Calculated properties

crystal  symmetry  case  functional  result
Cu3AsS4  I-42m, no. 121  compare: mixture  PBEsol against the same mixture  PBEsol energy relative to the mixture of competing phases 25 meV/atom
BaCuAs  P63/mmc, no. 194  -  DFT-r2SCAN  G 38 GPa; Young's modulus 93 GPa
Y2V2O3S2  I4/mmm, no. 139  -  r2SCANh  average volume per atom 14.8 Å3/atom
ZnBe2N2  R-3m, no. 166  -  DFT-r2SCAN  magnetic moment 0.00 μ_B/atom
GdCuZn  Imm2, no. 44  -  DFT-PBE  magnetic moment 0.01 μ_B/atom
Ni2PdCl6  P2/c, no. 13  -  DFT-PBE  theoretical band gap Eg 0.77 eV
Tl2Te3 (dithallium tritelluride)  C2/c, no. 15  -  HSEsol  magnetic moment 0.00 μ_B/atom
Cs2NaAlAs2  Ibam, no. 72  -  r2SCAN+rVV10  density ρ 4.23 g/cc; decomposition energy ΔEd (compound minus competing phases) -66 meV/atom; energy of cohesion 2.84 eV atom⁻¹